First-principles data

Compound & System & Theory & Remark & Thermochemical reaction threshold ΔE(0 K) [eV] \\
\hline
reaction BeBr₂(g) + e⁻ → BeBr⁻(g) + Br(g) & - & PBE0-D3(BJ)//ωB97X-D3(BJ) & not checked against measurements & 3.58 \\
ion-pair production in the gas phase (e + Mg(SiH₃)₂ → Mg(SiH₃)⁺ + SiH₃⁻ + e) & - & ωB97M-V//ωB97X-D3(BJ) & not checked against measurements & 7.48 \\
the gas-phase ion-pair formation e⁻ + TeMe(CF3) → Te(CF3)⁻ + CH3⁺ + e⁻ & - & B2GP-PLYP-D3(BJ)//ωB97X-D3(BJ) & not checked against measurements & 9.48 \\
the gas-phase dissociative electron attachment e⁻ + SiCl3(NEtMe) → SiCl3 + NEtMe⁻ & - & B2GP-PLYP-D3(BJ)//ωB97X-D3(BJ) & not checked against measurements & 3.58 \\
the gas-phase dissociative ionization e⁻ + MoSF → MoS + F⁺ + 2 e⁻ & - & ωB97M-V//ωB97X-D3(BJ) & not checked against measurements & 23.08 \\
gas-phase DEA channel GeF₄(NH₃) + e⁻ → GeF₄⁻ + NH₃ & - & r2SCAN-D4//ωB97X-D3(BJ) & not checked against measurements & -0.78 \\
gas-phase dissociative ionization e⁻ + GaMeI → GaI⁺ + CH3 + 2 e⁻ & - & ωB97M-V//ωB97X-D3(BJ) & not checked against measurements & 9.99 \\
the gas-phase dissociative ionization e⁻ + MgCpH → MgH⁺ + Cp + 2 e⁻ & - & CCSD(T)//ωB97X-D3(BJ) & not checked against measurements & 10.66 \\
gas-phase dissociative ionization e⁻ + IrCp(CO)(PH3) → Ir(CO)(PH3) + Cp⁺ + 2 e⁻ & - & ωB97M-V//ωB97X-D3(BJ) & not checked against measurements & 12.14 \\
the gas-phase ion-pair formation e⁻ + SiMe3(iPr) → SiMe3⁻ + iPr⁺ + e⁻ & - & ωB97M-V//ωB97X-D3(BJ) & not checked against measurements & 10.00 \\
ion-pair production in the gas phase (e + SiH₂ → SiH⁺ + H⁻ + e) & - & B2GP-PLYP-D3(BJ)//ωB97X-D3(BJ) & not checked against measurements & 10.50 \\
the gas-phase dissociative ionization e⁻ + SbH2(NEtMe) → SbH2⁺ + NEtMe + 2 e⁻ & - & PBE0-D3(BJ)//ωB97X-D3(BJ) & not checked against measurements & 10.64 \\
the gas-phase ion-pair formation e⁻ + Cu(C2H4) → Cu⁻ + C2H4⁺ + e⁻ & - & CCSD(T)//ωB97X-D3(BJ) & not checked against measurements & 9.51 \\
the gas-phase dissociative electron attachment e⁻ + InCl(OH)2 → InCl(OH)⁻ + OH & - & PBE0-D3(BJ)//ωB97X-D3(BJ) & not checked against measurements & 0.51 \\
the gas-phase dissociative electron attachment e⁻ + InH2(OH) → InH2⁻ + OH & - & ωB97M-V//ωB97X-D3(BJ) & not checked against measurements & 2.57 \\
gas-phase ion-pair formation e⁻ + GeF4(SMe2) → GeF4⁻ + Me2S⁺ + e⁻ & - & B2GP-PLYP-D3(BJ)//ωB97X-D3(BJ) & not checked against measurements & 7.61 \\
gas-phase dissociative ionization e⁻ + HfCp2(OMe) → HfCp2⁺ + OCH3 + 2 e⁻ & - & B2GP-PLYP-D3(BJ)//ωB97X-D3(BJ) & not checked against measurements & 10.44 \\
gas-phase dissociative electron attachment e⁻ + CuF(dmap) → Cu(dmap) + F⁻ & dmap: 1-dimethylamino-2-propoxo & B2GP-PLYP-D3(BJ)//ωB97X-D3(BJ) & not checked against measurements & 0.58 \\
gas-phase dissociative ionization e⁻ + Fe(C4H6) → Fe⁺ + 1,3-C4H6 + 2 e⁻ & ligand: butadiene & CCSD(T)//ωB97X-D3(BJ) & not checked against measurements; a ground state's spin is unsure & 8.80 \\
the gas-phase dissociative ionization e⁻ + TaCl5(PH3) → TaCl4(PH3) + Cl⁺ + 2 e⁻ & - & r2SCAN-D4//ωB97X-D3(BJ) & not checked against measurements & 16.82 \\
gas-phase dissociative electron attachment e⁻ + Co(MeCp)H → Co(MeCp)⁻ + H & - & r2SCAN-D4//ωB97X-D3(BJ) & not checked against measurements & 2.10 \\
gas-phase dissociative electron attachment e⁻ + Si(NMe2)(OH) → Si(NMe2)⁻ + OH & - & PBE0-D3(BJ)//ωB97X-D3(BJ) & not checked against measurements; a ground state's spin is unsure & 4.71 \\
the gas-phase dissociative electron attachment e⁻ + Au(CNMe) → Au + CNMe⁻ (as loosely held pieces) & CNMe: methyl isocyanide & r2SCAN-D4//ωB97X-D3(BJ) & not checked against measurements & 1.45 \\
gas-phase ion-pair formation e⁻ + AlH(NMe2) → AlH⁺ + NMe2⁻ + e⁻ & - & r2SCAN-D4//ωB97X-D3(BJ) & not checked against measurements & 10.23 \\
the gas-phase ion-pair formation e⁻ + SiH(OH) → Si(OH)⁺ + H⁻ + e⁻ & - & r2SCAN-D4//ωB97X-D3(BJ) & not checked against measurements & 9.14 \\
gas-phase negative ion formation via e⁻ + ClO₃F → ClO₂F + O⁻ & - & B2GP-PLYP-D3(BJ)//ωB97X-D3(BJ) & not checked against measurements & 0.61 \\
gas-phase ion-pair formation e⁻ + Ru(C4H6) → Ru⁻ + 1,3-C4H6⁺ + e⁻ & ligand: butadiene & ωB97M-V//ωB97X-D3(BJ) & not checked against measurements; unsure, as CCSD(T) disagrees; an atom's spin-orbit lowering may be too small & 10.12 \\
the gas-phase dissociative electron attachment e⁻ + GeCl3(OCH2CF3) → GeCl3 + OCH2CF3⁻ & - & ωB97M-V//ωB97X-D3(BJ) & not checked against measurements & 1.15 \\
gas-phase ion-pair formation e⁻ + Ru(allyl)I → RuI⁻ + allyl⁺ + e⁻ & - & PBE0-D3(BJ)//ωB97X-D3(BJ) & not checked against measurements & 9.76 \\
the gas-phase dissociative ionization e⁻ + HfF4(OH2) → HfF4 + H2O⁺ + 2 e⁻ & - & r2SCAN-D4//ωB97X-D3(BJ) & not checked against measurements & 13.10 \\
the gas-phase ion-pair formation e⁻ + GeMe3(NMe2) → GeMe3⁺ + NMe2⁻ + e⁻ & - & PBE0-D3(BJ)//ωB97X-D3(BJ) & not checked against measurements & 8.95 \\
gas-phase dissociative ionization e⁻ + BMe(OH2) → BMe⁺ + H2O + 2 e⁻ & - & r2SCAN-D4//ωB97X-D3(BJ) & not checked against measurements & 8.56 \\